First-principles data

[HSE06] cubic yttria (Ia-3, cubic), Ca-N pair (CaY–NO), charge +2, spin 1, on the Y site with 6 O at a mean 2.28 Å, about C1 symmetry, nucleus: Y with 6 O at 2.16 to 2.63 Å, 3.4 Å from the atom with the most spin (remark: the isotropic part lacks core polarization): ⁸⁹Y isotropic hyperfine coupling constant = -2.35 MHz, ⁸⁹Y uniaxial hyperfine constant (A∥ − a_iso)/2 = -0.58 MHz